{"formula": "SrPdF6", "sg": "Fm-3m", "case": "(001) plane strained biaxially by +3%, remaining dimensions unchanged", "xc": "DFT (r2SCAN)", "static εr": 5.1}
{"formula": "Li2Mg2TlGaO6", "sg": "C2", "xc": "DFT (r2SCAN)", "static εr": 20.3}